ωB97M-V/C-PCM//B3LYP-D4 run on rupture of the Si–N bond of Si(NHSiH3)(NH2)2-NHSiH3 (a molecular model of silicon nitride) by the OH⁻ anion together with the N(CH3)4⁺ cation in water, 1 M pre-complexed etchant, +3 explicit H2O, associative route (remark: this method missed its lab check; the change with temperature is unreliable; ωB97M-V's Si-N barriers are far below those from measured etch rates) finished: log10 of the Eyring rate per bond in s⁻¹ (80 °C, 1 mol/L of preassociated etchant) = 1.2
DFT-HSE06 run on Te_S–V_S complex with both defects in the same S plane of free-standing monolayer 2H-WS2 (remark: not checked against measurements) finished: formation energy when neutral (from solid Te and α-S) = 4.27 eV
LAK on r²SCAN geometries run on non-crystalline InGaZnO4 formed by cooling at 270 kelvin per picosecond, O atom (bonded to 2 In and 1 Ga; 3.31 Å from the defect) at two interstitial H from a split H2 (charge 0; as one H on metal and a hydroxyl; the metals nearest to either H are Zn at 1.7 Å, In at 2.1 Å, Zn at 2.5 Å, Zn at 2.5 Å and In at 2.7 Å) (remark: such values missed their lab check; a learned potential made the glass) finished: quadrupole coupling C_Q of ¹⁷O = 4.61 MHz
HSE06 on r²SCAN geometries run on Si in Fd-3m, Pt_i at the core of the undissociated 60° dislocation, Burgers vector 1/2⟨110⟩, line along ⟨110⟩, glide plane (111), core structure: glide set, with a 5/7 ring and its core atoms paired along the line, one defect per 15.4 Å of line (remark: not checked against measurements) finished: most stable charge state (at the core, Fermi level at mid-gap) = 0.00 e, most stable charge state (in the bulk, Fermi level at mid-gap) = 0.00 e
DFT-r2SCAN run on a-InGaO (In:Ga = 1:2), Ga atom (bonded to 5 O; 3.61 Å from the defect) at an O vacancy (charge 0; the missing O was bonded to 3 Ga; nearest metals Ga at 1.5 Å, Ga at 1.6 Å, Ga at 2.6 Å, In at 3.1 Å and Ga at 3.4 Å) (remark: such values missed their lab check; a learned potential made the glass) finished: quadrupole coupling C_Q of ⁷¹Ga = -16.9 MHz, field-gradient asymmetry η = 0.14
r²SCAN+rVV10//rev-vdW-DF2 run on SiHCl3 adsorbed on Ru/Si-terminated CsCl-type RuSi(110) precovered with 3.1 PF3 per nm², 0.97 nm² cell (remark: the same calculation in rev-vdW-DF2 missed its lab check on clean surfaces) finished: adsorption energy (negative if bound) = -0.51 eV
optB88-vdW//rev-vdW-DF2 run on reaction Rh(C2H4)2(acac)* + O* → Rh(C2H4)2* + CH3C(O)2CHC(CH3)O* on Rh(211) precovered with 7.9 O per nm², 1.78 nm² cell, acac: acetylacetonate (remark: the same calculation in rev-vdW-DF2 missed its lab check on clean surfaces' barriers; the surface itself rearranges; the layer rearranges into a higher form than its reference, and a lower one may exist; the barrier may be too high, as the path starts above the reactants' lowest state; only an estimate, as no saddle converged) finished: activation barrier from the separately adsorbed reactants = 3.05 eV
r²SCAN+rVV10 run on H-terminated Ge(100)-(2×1) (one H per dimer atom), etch step (*Ge)2(*GeH)Ge(OCH3) + HCl(g) → (*Ge)2GeCl(OCH3) + *GeH2 (HCl breaking the Ge-Ge dimer bond), 1.28 nm² supercell (remark: this method missed its lab check on barriers; a proton is already shared or passed in the adsorbed state) finished: activation barrier (from the adsorbed state) = 1.53 eV